DFT results

- Pt2Y6Te3Se [C2/m]: r2SCAN+rVV10 number of electrons in occupied 5p states per Te atom 4.6, occupied Te 5p band center relative to the Fermi level -3.70 eV, number of electrons in occupied 4p states per Se atom 4.7, occupied Se 4p band center relative to the Fermi level -4.51 eV
- PtPd2Ni2 [Immm]: r²SCAN mean Bader charge on nickel atoms 0.38 e, mean Bader charge on palladium atoms -0.14 e, mean Bader charge on platinum atoms -0.47 e
- SnPd3Mg3 [Cmmm]: r²SCAN Pd 4d partial density of states at the Fermi level per eV per Pd atom 0.19, Sn 5s partial density of states at the Fermi level per eV per Sn atom 0.060, Sn 5p partial density of states at the Fermi level per eV per Sn atom 0.61
- RbFeC2O6 [R-3]: r2SCAN+U shifted to the HSE06 gap long-wavelength limit of the optical refractive index n∞ 1.73, electronic dielectric constant 2.99, refractive index n (λ = 589 nm) 1.78, long-wavelength birefringence 0.220, Δn(589 nm) 0.248, Abbe value 18
- chalcopyrite In0.5Ga0.5P: r²SCAN number of electrons in occupied 3p states per P atom 3.8, centre of gravity of the occupied P 3p states with respect to the top of the valence band -2.77 eV
- Y3SmLi4S8 [R-3m]: r²SCAN ΔEf -2.11 eV atom⁻¹
- C16H20F12O4 [P-1]: HSE06 theoretical Eg^dir 8.09 eV, theoretical E_gap with SO coupling 8.09 eV
- BaCaVO9P2 [P2_1/c]: r2SCAN+U CBM effective mass 27.00 m₀